Compound  Symmetry  System  Functional  Substitution energy [eV]
MgCd2Zn3S6  P3m1  Se substituting for S (site 3 of 6), 1 in 24  DFT-PBEsol  0.39